{"compound": "orthorhombic LaZn2GaAl", "space_group": "No. 44", "method": "PBEsol", "bulk modulus K [GPa]": 83}
{"compound": "cubic Mg3HgS4", "space_group": "No. 215", "system": "(110) plane strained biaxially by +1%", "method": "PBEsol+D4", "elastic strain energy [meV atom⁻¹]": 1.266, "average in-plane stress (σxx + σyy)/2 (tensile > 0) [GPa]": 0.895}
{"compound": "triclinic Ge4RuP4", "space_group": "No. 1", "method": "HSE06", "d_max from P to its first coordination shell [Å]": 2.396}
{"compound": "SrMgZnN2", "space_group": "I4mm", "method": "PBEsol", "cell volume per atom [A^3/atom]": 16}